1. WGe2Ru [Fm-3m]: PET-OMAD-S (machine-learned potential) average volume per atom 14.3 Å³ per atom
2. B2 MgAu: DFT-PBE N(E) within ~0.2 eV of EF 0.280 states/eV per atom, ⟨vF⟩ 12.98 10⁵ m/s
3. NaInO2 [R-3m]: AM05 average volume per atom 12.6 Å³ per atom
4. VN [P-62m], in the TaN lattice: DFT-PBEsol (remark: doubtful) N(E) within ~0.2 eV of EF 0.414 states/eV per atom
5. fluorite-type AuIn2, +3% (111) biaxial strain, out-of-plane dimension fixed: DFT-PBEsol product of resistivity and electron mean free path in the ab plane 11.89 10⁻¹⁶ Ω m², ρ0λ along c 12.00 10⁻¹⁶ Ω m², average in-plane stress (tensile positive) 4.024 GPa
6. Ca3CdHg2 [P-3m1]: DFT (LDA) E_form -0.58 eV atom⁻¹
7. Ta2W3 [R-3m]: DFT (r2SCAN) E_form -0.12 eV atom⁻¹
8. B11 TiAu [P4/nmm]: DFT-PBEsol K0 162 GPa